We ran LDA on anatase TiO2 with 1 Hf for Ti in 8 formula units ((001) film at 0% biaxial strain, space group P-42m, the ideal anatase cell's axes a ≤ b) (remark: the same calculation in PBEsol on the r2SCAN+rVV10 structure missed its lab check) and found that its optical relative permittivity parallel to a is 6.53, its ε∞ (E ∥ b) is 6.53 and its ε∞ (E ∥ c) is 5.91.
We ran LDA on polar orthorhombic (Pca21) Hf0.5Zr0.5O2 with Y on 6.25% of the cation sites and compensating vacancies on 1.56% of the O sites ((111) film at -3% biaxial strain, one quasi-random Hf15Zr15Y2O63 cell) (remark: not checked against measurements) and found that its lattice constant a is 5.132 Å, its b-axis length is 4.968 Å and its lattice parameter c is 5.015 Å.
We ran PBEsol ΔSCF on r2SCAN+rVV10 geometries on an O atom (in MoO2; bonded to Mo, and to 3 Mo of the surface) of the adsorbed product of the step MoO2Cl* → MoO2* + Cl* (earlier: MoO2Cl2 dissociates at its bond to Cl) on pristine Mo(110) (adsorbate coverage of 0.89 per nm²) (remark: its lab check passed, but had no case like this; the product may have lower forms) and found that its oxygen 1s electron binding energy below the Fermi level after calibration against a single experimental peak is 531.14 eV.
When the gas-phase reaction HCl → Cl + H is calculated with a collision-limit estimate on ωB97M-V//PBE0-D3(BJ) with Lindemann falloff (remark: not checked against measurements), the log10 of an upper bound on the rate constant in s⁻¹ at 300 °C, in 100 Pa of N₂ is -32.0.